Simulation summary

[r²SCAN+rVV10] wurtzite Al0.75Sc0.25N with As on 8.33% of the anion sites, stress-free, one quasi-random Al36Sc12N44As4 cell, single domain (remark: not checked against measurements): piezoelectric constant e33 = 2.21 C/m², piezoelectric constant e31 = -0.59 C/m², piezoelectric constant e15 = -0.21 C/m², piezoelectric constant e31,f of a clamped film = -1.57 C/m²
[r²SCAN] polar orthorhombic (Pca21) ZrO2 with Lu on 12.5% of the cation sites and compensating vacancies on 3.12% of the O sites, mechanically free, single Zr28Lu4O62 SQS, monodomain, long axis as 1, polarization as 3, sign of P taken from the fluorite reference (remark: not checked against measurements; functionals disagree widely): piezoelectric constant e33 = -0.39 C/m²
[LDA] wurtzite-structure GaN with 16.7% of its cation sites occupied by Sb, no applied stress, one SQS realization with cell contents Ga40Sb8N48, uniformly poled (one domain) (remark: not checked against measurements; the gap is narrow, which makes responses unsure): piezoelectric constant e33 = 0.16 C/m², piezoelectric constant e31 = -0.11 C/m², piezoelectric constant e15 = -0.30 C/m², piezoelectric constant e31,f of a clamped film = -0.16 C/m²
[r²SCAN+rVV10] polar orthorhombic (Pca21) Hf0.5Zr0.5O2 with Ba on 9.38% of the cation sites and compensating vacancies on 4.69% of the O sites, mechanically free, single Zr15Hf14Ba3O61 SQS, monodomain, long axis as 1, polarization as 3, sign of P taken from the fluorite reference (remark: not checked against measurements; a more distorted form of the stress-free polar phase is lower): piezoelectric constant e33 = -1.88 C/m², piezoelectric constant e31 = -0.47 C/m², piezoelectric constant e32 = -2.43 C/m², piezoelectric constant e15 = -0.11 C/m², piezoelectric constant e24 = 0.31 C/m²
[HSE06] boron- and yttrium-codoped wurtzite AlN, with 4.17% and 4.17% of cation sites occupied, respectively, no applied stress, one SQS realization with cell contents Al44B2Y2N48, uniformly poled (one domain) (remark: not checked against measurements): piezoelectric constant e33 = 1.57 C/m², piezoelectric constant e31 = -0.60 C/m², piezoelectric constant e15 = -0.33 C/m², piezoelectric constant e31,f of a clamped film = -1.11 C/m²
[PBEsol] wurtzite Al0.75Sc0.25N with O on 6.25% of the anion sites and compensating vacancies on 2.08% of the cation sites, (0001) film at +3% biaxial strain, one quasi-random Al35Sc12N45O3 cell, single domain (remark: not checked against measurements): piezoelectric constant e33 = 3.14 C/m², piezoelectric constant e31 = -0.57 C/m², piezoelectric constant e15 = -0.10 C/m², piezoelectric constant e31,f of a clamped film = -3.02 C/m²
[HSE06] wz-AlN with B on 25% of all cation sites, added plane by plane to adjacent (0001) layers, fully relaxed Al36B12N48 supercell, single-domain (remark: not checked against measurements): piezoelectric constant e33 = 1.40 C/m², piezoelectric constant e31 = -0.44 C/m², piezoelectric constant e15 = -0.38 C/m², piezoelectric constant e31,f of a clamped film = -0.83 C/m²
[HSE06] Pca2_1 ZrO2:(La,Gd) with 3.12% La and 3.12% Gd on the cation sublattice and 1.56% charge-compensating V_O on the O sublattice, mechanically free, single Zr30LaGdO63 SQS, monodomain, long axis as 1, polarization as 3, sign of P taken from the fluorite reference (remark: not checked against measurements): piezoelectric constant e33 = -1.45 C/m², piezoelectric constant e31 = -1.82 C/m², piezoelectric constant e32 = -1.89 C/m², piezoelectric constant e15 = -0.30 C/m², piezoelectric constant e24 = 0.60 C/m²
[r²SCAN] polar orthorhombic (Pca21) Hf0.5Zr0.5O2, (111) film at +1% biaxial strain, one quasi-random Hf16Zr16O64 cell, single domain, axis 1 the long one and 3 along the polarization as counted from fluorite (remark: not checked against measurements): piezoelectric constant e33 = -1.34 C/m², piezoelectric constant e31 = -2.29 C/m², piezoelectric constant e32 = -1.74 C/m², piezoelectric constant e15 = -0.38 C/m², piezoelectric constant e24 = 0.68 C/m²
[r²SCAN+rVV10] polar orthorhombic (Pca21) HfO2 with Ba on 3.12% of the cation sites and compensating vacancies on 1.56% of the O sites, (111) film with εxx = εyy = +3% in the film plane, one quasirandom Hf31BaO63 supercell, monodomain, index 1 for the long axis, index 3 for the polarization direction relative to fluorite (remark: not checked against measurements; functionals disagree widely): piezoelectric constant e33 = -2.28 C/m²
[PBEsol] Ti-alloyed polar Pca2₁ ZrO2 with Ti on 6.25% of cation sites, (111) film with εxx = εyy = -2% in the film plane, one quasirandom Zr30Ti2O64 supercell, monodomain, index 1 for the long axis, index 3 for the polarization direction relative to fluorite (remark: not checked against measurements): piezoelectric constant e33 = -2.12 C/m², piezoelectric constant e31 = -1.47 C/m², piezoelectric constant e32 = -2.14 C/m², piezoelectric constant e15 = -0.26 C/m², piezoelectric constant e24 = 0.86 C/m²
[r²SCAN+rVV10] polar orthorhombic (Pca21) ZrO2 with Ba on 6.25% of the cation sites and compensating vacancies on 3.12% of the O sites, (111) film with εxx = εyy = +2% in the film plane, one quasirandom Zr30Ba2O62 supercell, monodomain, index 1 for the long axis, index 3 for the polarization direction relative to fluorite (remark: not checked against measurements; the polar phase is strongly distorted): piezoelectric constant e33 = -2.65 C/m², piezoelectric constant e31 = -2.09 C/m², piezoelectric constant e32 = -3.32 C/m², piezoelectric constant e15 = -0.41 C/m², piezoelectric constant e24 = 0.52 C/m²
[HSE06] Pca2_1 Hf0.5Zr0.5O2:(Al,Si) with 6.25% Al and 3.12% Si on the cation sublattice and 1.56% charge-compensating V_O on the O sublattice, mechanically free, single Zr15Hf14Al2SiO63 SQS, monodomain, long axis as 1, polarization as 3, sign of P taken from the fluorite reference (remark: not checked against measurements; the polar phase is strongly distorted): piezoelectric constant e33 = -1.67 C/m², piezoelectric constant e31 = -2.17 C/m², piezoelectric constant e32 = -1.49 C/m², piezoelectric constant e15 = -0.43 C/m², piezoelectric constant e24 = 0.70 C/m²
[r²SCAN+rVV10] wurtzite-structure GaN with 33.3% of its cation sites occupied by Y, film orientation (0001), -3% biaxial strain, single quasi-random Ga32Y16N48 supercell, mono-domain (remark: not checked against measurements): piezoelectric constant e33 = 1.00 C/m², piezoelectric constant e31 = -0.85 C/m², piezoelectric constant e15 = -0.72 C/m², piezoelectric constant e31,f of a clamped film = -1.32 C/m²
[PBEsol] polar o-phase HfO2 (Pca2_1) doped with Y on 6.25% of cation sites, with 1.56% of the O sites vacant for charge compensation and a further 3.12% vacant uncompensated, mechanically free, single Hf30Y2O61 SQS, monodomain, long axis as 1, polarization as 3, sign of P taken from the fluorite reference (remark: not checked against measurements; an electronic state is unsure): piezoelectric constant e33 = -1.41 C/m², piezoelectric constant e31 = -1.19 C/m², piezoelectric constant e32 = -1.21 C/m², piezoelectric constant e15 = -0.16 C/m², piezoelectric constant e24 = 0.61 C/m²
[r²SCAN] lithium- and niobium-codoped wurtzite GaN, with 12.5% and 12.5% of cation sites occupied, respectively, no applied stress, one SQS realization with cell contents Ga36Li6Nb6N48, uniformly poled (one domain) (remark: not checked against measurements; the gap is narrow, which makes responses unsure; functionals disagree widely): piezoelectric constant e33 = -0.49 C/m²